Relaxed structures from a DFT study of BH2 adsorbed on Ru(0001) precovered with 11.8 O per nm²

They can include metastable forms and reference structures, such as a clean host or a free molecule. Learned potentials proposed many of the starting structures, and made any amorphous part.

A slab (BH2O12Ru64), relaxed in rev-vdW-DF2 with the first 32 atoms held:
79
Lattice="10.8425 0 0 -5.4212 9.3898 0 0 0 22.5" pbc="T T F"
Ru 0 1.565 6
Ru 2.711 1.565 6
Ru 5.421 1.565 6
Ru 8.132 1.565 6
Ru -1.355 3.912 6
Ru 1.355 3.912 6
Ru 4.066 3.912 6
Ru 6.777 3.912 6
Ru -2.711 6.26 6
Ru 0 6.26 6
Ru 2.711 6.26 6
Ru 5.421 6.26 6
Ru -4.066 8.607 6
Ru -1.355 8.607 6
Ru 1.355 8.607 6
Ru 4.066 8.607 6
Ru 1.355 0.783 8.138
Ru 4.066 0.783 8.138
Ru 6.777 0.783 8.138
Ru 9.487 0.783 8.138
Ru 0 3.13 8.138
Ru 2.711 3.13 8.138
Ru 5.421 3.13 8.138
Ru 8.132 3.13 8.138
Ru -1.355 5.477 8.138
Ru 1.355 5.477 8.138
Ru 4.066 5.477 8.138
Ru 6.777 5.477 8.138
Ru -2.711 7.825 8.138
Ru 0 7.825 8.138
Ru 2.711 7.825 8.138
Ru 5.421 7.825 8.138
Ru 1.351 3.904 10.245
Ru 4.064 3.907 10.23
Ru -0.014 6.27 10.244
Ru 1.343 8.613 10.232
Ru 0 1.57 10.269
Ru 2.687 1.584 10.275
Ru 5.439 1.58 10.28
Ru 8.126 1.581 10.268
Ru -1.363 3.915 10.288
Ru 6.781 3.91 10.269
Ru -2.714 6.262 10.27
Ru 2.707 6.266 10.316
Ru 5.425 6.264 10.262
Ru -4.065 8.614 10.252
Ru -1.354 8.587 10.274
Ru 4.069 8.613 10.263
Ru 4.046 0.774 12.346
Ru 1.402 0.795 12.416
Ru 2.714 3.128 12.396
Ru 1.381 5.495 12.4
Ru 4.04 5.493 12.42
Ru -0.003 7.833 12.398
Ru 2.71 7.794 12.423
Ru -2.678 7.864 12.416
Ru 6.735 0.768 12.488
Ru 9.486 0.781 12.504
Ru 0.022 3.118 12.474
Ru 5.388 3.102 12.489
Ru 8.1 3.115 12.495
Ru -1.357 5.507 12.477
Ru 6.772 5.475 12.508
Ru 5.4 7.812 12.479
O 8.103 1.549 13.711
O 0.094 1.554 13.69
O -1.349 3.918 13.669
O 1.415 3.932 13.654
O 4.002 3.919 13.673
O 6.748 3.895 13.716
O 0.045 6.305 13.654
O 5.357 6.25 13.693
O -2.676 6.351 13.691
O 1.328 8.55 13.673
O 4.027 8.56 13.691
O -3.981 8.658 13.662
B 5.282 1.483 13.947
H 4.102 0.799 14.078
H 5.617 1.677 15.078

A slab (BH2O12Ru64), relaxed in rev-vdW-DF2 with the first 32 atoms held:
79
Lattice="10.8425 0 0 -5.4212 9.3898 0 0 0 22.5" pbc="T T F"
Ru 0 1.565 6
Ru 2.711 1.565 6
Ru 5.421 1.565 6
Ru 8.132 1.565 6
Ru -1.355 3.912 6
Ru 1.355 3.912 6
Ru 4.066 3.912 6
Ru 6.777 3.912 6
Ru -2.711 6.26 6
Ru 0 6.26 6
Ru 2.711 6.26 6
Ru 5.421 6.26 6
Ru -4.066 8.607 6
Ru -1.355 8.607 6
Ru 1.355 8.607 6
Ru 4.066 8.607 6
Ru 1.355 0.783 8.138
Ru 4.066 0.783 8.138
Ru 6.777 0.783 8.138
Ru 9.487 0.783 8.138
Ru 0 3.13 8.138
Ru 2.711 3.13 8.138
Ru 5.421 3.13 8.138
Ru 8.132 3.13 8.138
Ru -1.355 5.477 8.138
Ru 1.355 5.477 8.138
Ru 4.066 5.477 8.138
Ru 6.777 5.477 8.138
Ru -2.711 7.825 8.138
Ru 0 7.825 8.138
Ru 2.711 7.825 8.138
Ru 5.421 7.825 8.138
Ru 0.004 1.569 10.225
Ru 4.087 3.914 10.241
Ru 6.762 3.907 10.24
Ru 2.711 6.274 10.248
Ru -4.053 8.604 10.247
Ru 4.049 8.604 10.242
Ru 2.706 1.564 10.304
Ru 5.411 1.586 10.254
Ru 8.12 1.565 10.31
Ru -1.352 3.922 10.254
Ru 1.349 3.91 10.311
Ru -2.705 6.267 10.266
Ru -0.014 6.259 10.261
Ru 5.412 6.265 10.305
Ru -1.375 8.604 10.273
Ru 1.36 8.603 10.266
Ru 6.792 0.805 12.417
Ru 9.455 0.786 12.422
Ru 0.003 3.109 12.395
Ru 8.127 3.102 12.414
Ru 1.334 5.462 12.418
Ru 4.067 5.492 12.386
Ru 6.751 5.486 12.417
Ru 5.415 7.8 12.426
Ru 1.339 0.792 12.477
Ru 4.05 0.795 12.509
Ru 2.664 3.13 12.501
Ru 5.445 3.135 12.454
Ru -1.331 5.464 12.486
Ru -2.74 7.829 12.479
Ru -0.009 7.818 12.504
Ru 2.732 7.837 12.458
O 4.093 3.978 13.637
O 2.731 6.22 13.644
O -0.056 1.592 13.675
O 5.475 1.583 13.684
O -1.338 3.845 13.655
O 6.794 3.927 13.663
O -2.767 6.243 13.666
O 0.042 6.197 13.719
O -4.119 8.569 13.689
O -1.378 8.602 13.711
O 4.081 8.61 13.671
O 1.395 8.663 13.665
B 2.632 1.581 13.967
H 2.104 2.891 14.083
H 2.708 1.266 15.117

A slab (BH2O12Ru64), relaxed in rev-vdW-DF2 with the first 32 atoms held:
79
Lattice="10.8425 0 0 -5.4212 9.3898 0 0 0 22.5" pbc="T T F"
Ru 0 1.565 6
Ru 2.711 1.565 6
Ru 5.421 1.565 6
Ru 8.132 1.565 6
Ru -1.355 3.912 6
Ru 1.355 3.912 6
Ru 4.066 3.912 6
Ru 6.777 3.912 6
Ru -2.711 6.26 6
Ru 0 6.26 6
Ru 2.711 6.26 6
Ru 5.421 6.26 6
Ru -4.066 8.607 6
Ru -1.355 8.607 6
Ru 1.355 8.607 6
Ru 4.066 8.607 6
Ru 1.355 0.783 8.138
Ru 4.066 0.783 8.138
Ru 6.777 0.783 8.138
Ru 9.487 0.783 8.138
Ru 0 3.13 8.138
Ru 2.711 3.13 8.138
Ru 5.421 3.13 8.138
Ru 8.132 3.13 8.138
Ru -1.355 5.477 8.138
Ru 1.355 5.477 8.138
Ru 4.066 5.477 8.138
Ru 6.777 5.477 8.138
Ru -2.711 7.825 8.138
Ru 0 7.825 8.138
Ru 2.711 7.825 8.138
Ru 5.421 7.825 8.138
Ru 6.785 3.901 10.238
Ru -0.014 6.272 10.248
Ru -4.067 8.611 10.249
Ru -1.349 8.587 10.247
Ru -0.001 1.567 10.267
Ru 2.683 1.584 10.273
Ru 5.444 1.58 10.27
Ru 8.125 1.583 10.263
Ru -1.364 3.908 10.265
Ru 1.345 3.912 10.268
Ru 4.064 3.912 10.255
Ru -2.712 6.258 10.283
Ru 2.709 6.263 10.289
Ru 5.408 6.267 10.267
Ru 1.345 8.611 10.253
Ru 4.066 8.607 10.287
Ru 4.05 0.779 12.327
Ru -2.668 7.825 12.347
Ru 1.407 0.795 12.418
Ru 2.713 3.093 12.413
Ru -1.4 5.53 12.418
Ru 6.8 5.469 12.414
Ru -0.074 7.832 12.417
Ru 6.731 0.776 12.473
Ru 9.491 0.777 12.497
Ru 0.016 3.112 12.475
Ru 5.395 3.099 12.479
Ru 8.107 3.139 12.473
Ru 1.337 5.486 12.506
Ru 4.061 5.476 12.509
Ru 2.709 7.821 12.501
Ru 5.462 7.813 12.481
O 0.077 1.543 13.689
O 8.105 1.566 13.694
O 4.023 3.848 13.693
O 1.385 3.857 13.676
O 6.772 3.944 13.687
O -1.377 3.975 13.652
O 5.51 6.25 13.684
O -0.127 6.325 13.693
O 2.693 6.261 13.72
O -3.887 8.601 13.653
O 1.261 8.594 13.678
O 4.093 8.601 13.696
B 5.285 1.485 13.933
H 4.116 0.791 14.063
H 5.61 1.69 15.066

A slab (BH2O12Ru64), relaxed in rev-vdW-DF2 with the first 32 atoms held:
79
Lattice="10.8425 0 0 -5.4212 9.3898 0 0 0 22.5" pbc="T T F"
Ru 0 1.565 6
Ru 2.711 1.565 6
Ru 5.421 1.565 6
Ru 8.132 1.565 6
Ru -1.355 3.912 6
Ru 1.355 3.912 6
Ru 4.066 3.912 6
Ru 6.777 3.912 6
Ru -2.711 6.26 6
Ru 0 6.26 6
Ru 2.711 6.26 6
Ru 5.421 6.26 6
Ru -4.066 8.607 6
Ru -1.355 8.607 6
Ru 1.355 8.607 6
Ru 4.066 8.607 6
Ru 1.355 0.783 8.138
Ru 4.066 0.783 8.138
Ru 6.777 0.783 8.138
Ru 9.487 0.783 8.138
Ru 0 3.13 8.138
Ru 2.711 3.13 8.138
Ru 5.421 3.13 8.138
Ru 8.132 3.13 8.138
Ru -1.355 5.477 8.138
Ru 1.355 5.477 8.138
Ru 4.066 5.477 8.138
Ru 6.777 5.477 8.138
Ru -2.711 7.825 8.138
Ru 0 7.825 8.138
Ru 2.711 7.825 8.138
Ru 5.421 7.825 8.138
Ru 8.121 1.578 10.248
Ru 4.062 3.911 10.238
Ru -2.699 6.257 10.245
Ru -0.003 1.569 10.273
Ru 2.685 1.582 10.275
Ru 5.44 1.569 10.256
Ru -1.358 3.925 10.268
Ru 1.349 3.911 10.258
Ru 6.782 3.905 10.289
Ru -0.018 6.263 10.261
Ru 2.716 6.264 10.296
Ru 5.409 6.264 10.268
Ru -4.065 8.612 10.253
Ru -1.357 8.586 10.269
Ru 1.349 8.615 10.253
Ru 4.061 8.61 10.283
Ru 4.053 0.78 12.342
Ru 1.41 0.791 12.412
Ru 2.708 3.098 12.415
Ru 5.408 3.116 12.399
Ru 8.068 3.119 12.421
Ru 6.776 5.453 12.417
Ru -0.031 7.846 12.404
Ru -2.687 7.865 12.412
Ru 6.726 0.812 12.477
Ru 9.474 0.782 12.505
Ru 0.014 3.12 12.473
Ru -1.387 5.493 12.463
Ru 1.349 5.473 12.49
Ru 4.091 5.455 12.482
Ru 2.707 7.83 12.502
Ru 5.426 7.828 12.51
O -1.43 3.905 13.649
O 0.077 1.555 13.669
O 8.069 1.616 13.707
O 4.089 3.836 13.682
O 1.39 3.861 13.689
O 2.713 6.242 13.688
O 5.473 6.193 13.691
O -2.734 6.29 13.655
O -0.051 6.317 13.669
O 1.269 8.623 13.683
O 4.059 8.613 13.722
O -3.958 8.67 13.68
B 5.304 1.549 13.922
H 4.152 0.841 14.08
H 5.627 1.808 15.046
